Calculated properties

r2SCAN+rVV10 gives Ga2O3 (P-3m1, trigonal) a K0 of 92 GPa. Experiment gives Ga2O3 (β, C2/m) a bulk modulus of 202 GPa.

r2SCAN gives BiAs3O6 (Pc, monoclinic) a D_calc of 5.44 g/cc, an energy relative to the most stable decomposition products of 9 meV atom⁻¹ and a cohesive energy of 4.09 eV/atom.

r2SCAN predicts that a (001)-oriented NaCa3Mn6O16 surface (Cm, monoclinic) has a surface energy γ of 1.20 J/m2.

r2SCAN predicts that a (001)-oriented TaPd2 surface (I4/mmm, tetragonal) has a surface energy γ of 2.18 J/m2.

r2SCAN gives Fe4Ge2B (I4/mcm) a heat of formation of -0.06 eV/atom.

r2SCAN gives a (101)-oriented ScAl2Ge surface (I4/mmm, tetragonal) a surface energy γ of 1.21 J/m2.

r2SCAN predicts that a (001)-oriented Lu20Pa3HfZrAl15C32 surface (Cm, monoclinic) (remark: on the HfAl7 side of (001), C next to Hf, H to C) has a r2SCAN final-state (FS) energy of CH4 split into neighbouring adsorbates of -0.49 eV.

r2SCAN predicts that Rb6K12Tm5IrV12O48 (P-31m, trigonal) (remark: 4f moments left out) has a net magnetization of 0.00 μB/atom.

r2SCAN+rVV10 predicts that RbK3Te4 (Pmm2, orthorhombic) has a net magnetization of 0.00 μB/atom.

r2SCAN+rVV10 predicts that SnSi2S5 (P41212) has a shear modulus of 19 GPa and a Young modulus of 48 GPa.

r2SCANh predicts that Y8AgIn7O24 (P-1, triclinic) has a heat of formation of -2.70 eV/atom.

r2SCAN predicts that a (01-1)-oriented Cu15Cd8InSi8Te8S24 surface (P1, triclinic) has a surface energy γ of 0.39 J/m2.

r2SCAN predicts that the (111) surface of Co3Rh3Al2 (P4/mmm) has a surface energy γ of 2.39 J/m2.

r2SCAN+rVV10 predicts that Na3Ga3SiSe8 (P4/nbm, tetragonal) has an energy relative to the most stable decomposition products of 6 meV atom⁻¹.

r2SCAN gives ZnSc4In2SnS12 (P2_1, monoclinic) a heat of formation of -1.40 eV/atom.

r2SCAN gives Ta4WGe3 (I4/mcm, tetragonal) a K0 of 223 GPa.

r2SCAN predicts that the (10-10) surface of CaInN (P63mc) has an ionization potential of 3.59 eV.

r2SCAN predicts that WMn4Sb4 (I4/m, tetragonal) has a D_calc of 7.82 g/cc, an energy relative to the most stable decomposition products of 178 meV atom⁻¹, a cohesive energy of 3.48 eV/atom and a D(EF) of 0.36 per eV per atom.

optB86b-vdW predicts that WMoAs4Te4 (Pmma) has a D_calc of 6.96 g/cc and an energy relative to the most stable decomposition products of 40 meV atom⁻¹.

r2SCAN gives Zr4O6(OH)4·H2O (C2/c, monoclinic) a shear modulus of 46 GPa and a Young modulus of 115 GPa.

r2SCAN predicts that NaAgScInO4 (P2_1/m, monoclinic) has a volume of 13.1 Å3/atom.

r2SCAN predicts that Al4As3P (I-42m, tetragonal) has a net magnetization of 0.00 μB/atom.

r2SCAN+rVV10 gives LaMgAgAs2 (P3m1, trigonal) a shear modulus of 39 GPa and a Young modulus of 99 GPa.

r2SCAN gives Hf3Si3As2Te (Pnma) a heat of formation of -0.68 eV/atom.